Calculated properties

zirconium titanium platinum silicide (ZrTiPt2Si2) (space group P-4m2, tetragonal), (001) in-plane biaxial strain of -3%
functional: LAK
strain energy E_s: 24.14 meV/atom
mean in-plane stress σ_∥ (positive = tensile): -7.109 GPa

gallium aluminum nitride (Ga2AlN3) (space group Imm2, orthorhombic), (001) in-plane biaxial strain of +1%
functional: mBEEF
strain energy E_s: 1.607 meV/atom
mean in-plane stress σ_∥ (positive = tensile): 2.920 GPa

magnesium cadmium zinc oxide (Mg2CdZnO4) (space group P-4m2, tetragonal), ε = +1% along [001], all other strain components zero
functional: BLYP
strain energy E_s: 0.396 meV/atom
σ (uniaxial, tension positive): 1.304 GPa

KNaTl2I4 (space group P2/m), -1.5% uniaxial strain along [100]
functional: DFT (PBEsol)
strain energy E_s: 0.318 meV/atom
σ (uniaxial, tension positive): -0.171 GPa

zinc hafnium nitride (ZnHfN2) (space group I-42d, tetragonal), (001) in-plane biaxial strain of +1.6%
functional: DFT (PBEsol)
strain energy E_s: 2.938 meV/atom
mean in-plane stress σ_∥ (positive = tensile): 2.178 GPa

rock-salt scandium mononitride, uniaxial strain ε = +3% along [111]
functional: r2SCAN meta-GGA
strain energy E_s: 13.40 meV/atom
σ (uniaxial, tension positive): 12.64 GPa

BeCdSSe (space group Pmn2_1, orthorhombic), (001) in-plane biaxial strain of +0.8%
functional: DFT (PBEsol)
strain energy E_s: 1.093 meV/atom
mean in-plane stress σ_∥ (positive = tensile): 1.066 GPa

delta-gallium(II) selenide (space group P6_3mc, hexagonal), uniaxial strain ε = +2% along [11-20]
functional: PBEsol+D3
strain energy E_s: 2.339 meV/atom
σ (uniaxial, tension positive): 1.651 GPa